Calculated properties

formula & space group & case & functional & remark & defect formation enthalpy ΔH$_f$ [eV] \\
\hline
SrCo3B2 & P6/mmm & neutral Co vacancy, 36-atom cell, from the pure elements & HSE06 & doubtful: it includes the strain energy of another functional's geometry & 2.08 \\
W$_3$MoSi$_2$C$_6$ & P3m1, trigonal & neutral C vacancy (V$_{C}$) (site 6 of 6), 48-site supercell, all Δμ = 0 relative to the elemental phases & r2SCAN & - & 0.23 \\
BaPbOsO$_6$ & P312, trigonal & neutral interstitial Xe (Xe$_{i}$), 27-site supercell, all Δμ = 0 relative to the elemental phases & PET-OMat-S (machine-learned potential) & - & 2.42 \\
BaRhPt2Ga4 & R-3m & neutral Rh vacancy, 32-atom cell, from the pure elements & PBEsol & - & 0.74 \\
Zr2MoB6 & P6/mmm & neutral B vacancy, 27-atom cell, from the pure elements & PET-OMat-S (machine-learned potential) & - & 1.69 \\
GaGe$_2$Sb & I-42d, tetragonal & neutral Sb-on-Ga antisite defect (Sb$_{Ga}$), 32-site supercell, all Δμ = 0 relative to the elemental phases & PBEsol & doubtful & 1.29 \\
CsNaPbF$_6$ & P312, trigonal & neutral interstitial H (H$_{i}$), 27-site supercell, all Δμ = 0 relative to the elemental phases & r2SCAN & - & -0.10 \\
K$_2$HfPoO$_6$ & Fm-3m, cubic & neutral K vacancy (V$_{K}$), 30-site supercell, all Δμ = 0 relative to the elemental phases & PBEsol & - & 4.71 \\
VSbO$_5$ & C2/c, monoclinic & neutral interstitial Cu (Cu$_{i}$), 28-site supercell, all Δμ = 0 relative to the elemental phases & HSE06 & doubtful: it includes the strain energy of another functional's geometry & 0.83 \\
Zr$_4$Nb$_2$C$_3$N$_3$ & C2/m, monoclinic & neutral Nb vacancy (V$_{Nb}$), 36-site supercell, all Δμ = 0 relative to the elemental phases & MACE-MPA-0 (machine-learned potential) & - & 3.95 \\
Ba$_2$TiRuO$_6$ & P4/mmm, tetragonal & neutral O vacancy (V$_{O}$) (next to 2 Ru), 40-site supercell, all Δμ = 0 relative to the elemental phases & SevenNet-l3i5 (machine-learned potential) & - & 3.44 \\
ScInAl$_6$N$_8$ & P3m1, trigonal & neutral interstitial O (O$_{i}$), 48-site supercell, all Δμ = 0 relative to the elemental phases & r2SCAN & - & 0.27 \\
Cd$_4$Se$_3$Te & Pm, monoclinic & neutral Se vacancy (V$_{Se}$) (site 3 of 3), 32-site supercell, all Δμ = 0 relative to the elemental phases & MACE-MPA-0 (machine-learned potential) & - & 2.67 \\
WMoRh$_2$ & Pmm2, orthorhombic & neutral W-on-Rh antisite defect (W$_{Rh}$) (site 2 of 2), 32-site supercell, all Δμ = 0 relative to the elemental phases & PET-OMAD-S (machine-learned potential) & - & 1.52 \\
NiZnAs & P4/nmm, tetragonal & neutral Ni self-interstitial (Ni$_{i}$), 24-site supercell, all Δμ = 0 relative to the elemental phases & PBEsol & - & 0.33 \\
In$_7$AsSb$_6$ & I-4m2, tetragonal & neutral In vacancy (V$_{In}$) (site 2 of 4), 28-site supercell, all Δμ = 0 relative to the elemental phases & r2SCAN & - & 2.97 \\
ThRu$_4$P$_{12}$ & Im-3, cubic & neutral Ru vacancy (V$_{Ru}$), 34-site supercell, all Δμ = 0 relative to the elemental phases & PBEsol & - & 5.66 \\
L21 Ni$_2$CuSb & - & neutral Cu vacancy (V$_{Cu}$), 32-site supercell, all Δμ = 0 relative to the elemental phases & PBEsol & - & 0.32 \\
TiNb$_3$C$_2$N$_2$ & R3m, rhombohedral & neutral interstitial H (H$_{i}$), 32-site supercell, all Δμ = 0 relative to the elemental phases & PBEsol & - & 1.50 \\
Ti$_5$Ge$_3$O & P6$_3$/mcm, hexagonal & neutral O vacancy (V$_{O}$), 36-site supercell, all Δμ = 0 relative to the elemental phases & r2SCAN & - & 4.95 \\
La$_2$PdSi$_3$ & P6/mmm, hexagonal & neutral Pd vacancy (V$_{Pd}$), 24-site supercell, all Δμ = 0 relative to the elemental phases & r2SCAN & - & 2.37 \\
Ti$_5$P$_3$ & P6$_3$/mcm, hexagonal & neutral Ti vacancy (V$_{Ti}$) (5-fold site), P-rich limit, 32-atom supercell & PBEsol & - & 0.47 \\
Al$_4$PAs$_3$ & Pmn2$_1$, orthorhombic & neutral P-on-Al antisite defect (P$_{Al}$) (site 2 of 4), 32-site supercell, all Δμ = 0 relative to the elemental phases & PBEsol & - & 2.58 \\
Sc3Pd12Sn & P4/mmm & neutral Pd vacancy (site 4 of 5), 32-atom cell, from the pure elements & r2SCAN & - & 1.70 \\
Se & P2$_1$2$_1$2$_1$, orthorhombic & neutral monovacancy (V$_{Se}$) (site 2 of 4), 32-site supercell, all Δμ = 0 relative to the elemental phases & r2SCAN+rVV10 & doubtful: it includes the strain energy of another functional's geometry & 0.20 \\
Pd$_4$Au & Immm, orthorhombic & neutral Pd-on-Au antisite defect (Pd$_{Au}$), Pd-rich limit, 35-atom supercell & SevenNet-0 (machine-learned potential) & - & -0.02 \\
LaIr$_3$Zn$_2$ & P6/mmm, hexagonal & neutral interstitial B (B$_{i}$), 36-site supercell, all Δμ = 0 relative to the elemental phases & PBEsol & - & 0.00 \\
NbW$_4$Mo$_5$ & P4/mmm, tetragonal & neutral Nb vacancy (V$_{Nb}$), 40-site supercell, all Δμ = 0 relative to the elemental phases & PBEsol & - & 4.33 \\
MgLa$_2$YO & P4/mmm, tetragonal & neutral Y-on-La antisite defect (Y$_{La}$), 30-site supercell, all Δμ = 0 relative to the elemental phases & PBEsol & - & 0.00 \\
Mg6YAg4 & P-6m2 & neutral Mg vacancy (13-fold site), 33-atom cell, from the pure elements & r2SCAN+rVV10 & doubtful: it includes the strain energy of another functional's geometry & 1.38 \\
Hf$_2$TiPt$_9$ & P4/mmm, tetragonal & neutral Pt vacancy (V$_{Pt}$) (site 3 of 4), 24-site supercell, all Δμ = 0 relative to the elemental phases & TM & doubtful: it includes the strain energy of another functional's geometry & 2.82 \\
Ti$_4$NbN$_4$ & I4/m, tetragonal & neutral Nb vacancy (V$_{Nb}$), 36-site supercell, all Δμ = 0 relative to the elemental phases & r2SCAN & - & 1.79 \\